DFT results

ωB97X-D3(BJ) run on saddle point for the gas-phase CoCl2 + SiH(CH3)3 → CoHCl + SiCl(CH3)3 ligand-exchange reaction, quartet path finished: d(Co–Cl) of the breaking bond = 2.24 Å, Mayer bond order of the scissile cobalt–chlorine bond = 0.65, d(Si–H) of the breaking bond = 1.77 Å, Mayer bond order of the scissile silicon–hydrogen bond = 0.40, length of the developing cobalt–hydrogen bond = 1.63 Å, MBO of the forming Co–H bond = 0.55